{"formula": "Ir deposition on an Ir(211) substrate by thermal ALD with sequential exposures to IrF₆ and then NH₃", "case": "doses: 10 Pa for 2 s then 100 Pa for 10 s, with 5 s purges", "xc": "a mean-field microkinetic model on r2SCAN+rVV10//rev-vdW-DF2 (worse than guessing on published processes)", "remark": "this model missed its lab check; every site acts as a step edge in the model; self-limited growth; may be a numerical spike", "net Ir atom uptake per ALD cycle at 300 °C [atoms/nm²]": 0.91}